MS2 gives a neutral missing Cl atom (site 2 of 3) in BrCl5Li6 in P2/m, #10 (24-atom supercell, elemental reference states) (remark: doubtful: it includes the strain energy of another functional's geometry) a defect formation energy of 4.72 eV.

PBEsol gives MoSi4W (010) in Cmmm, #65 (7.9 Å thick film) a calculated band gap Eg of 0.00 eV.

PBEsol predicts that RuPtNi4Si6 in I-42m has a cell volume per atom of 13.4 Å3/atom.

revPBE gives an Ir atom occupying a Ru lattice site in AlRu2Ta in P4/mmm, #123 (site fraction 1/16) an average DOS within approximately ±0.4 eV of the Fermi level of 0.314 states/eV per atom.

LDA predicts that P substituting for Se in SnWS3Se in P3m1 (1 in 4) (remark: doubtful: it includes the strain energy of another functional's geometry) has an energy of substitution of 1.02 eV.

PBEsol gives Mn2Ni5Pt in P4/mmm, #123 an average DOS within approximately ±0.4 eV of the Fermi level of 1.105 states/eV per atom, a spin polarization around the Fermi energy of 16.69 % and a largest single-site spin moment (m_max) of 3.236 μB.

PBE0@PBE predicts that the (110) surface of BN in F-43m (7.7 Å film) has an IP of 7.89 eV.

PBE gives AsGaInP (010) in Pm, #6 (6.1 Å thick film) a CBM depth below vacuum of 4.48 eV.

r²SCAN predicts that a N atom occupying a C lattice site in CSZr2 MAX phase (site fraction 1/8) has an a of 3.425 Å, a lattice parameter c of 12.16 Å, an average distance from the dopant site to its 6 nearest neighbors of 2.322 Å and a relative change in volume per atom of -0.449 %.

PW91 predicts that the (11-20) surface of InGaAsSb in R3m (6.6 Å film) has an IP of 4.81 eV.

PBE+D3(BJ) gives HfZrP2Cl2 in Pm an a of 5.927 Å, a cell length b of 3.648 Å, a lattice parameter c of 6.320 Å, a density of 4.893 g/cm3, an avg. NN distance rNN of 2.555 Å and an angle between the a and c axes of the conventional cell of 90.00 degrees.

MS2 gives a Cl atom occupying an O lattice site in cubic MgO2 (12.5% Cl substitution) a total spin moment ms of the cell of 1 μB and a largest single-site spin moment (m_max) of 0.567 μB.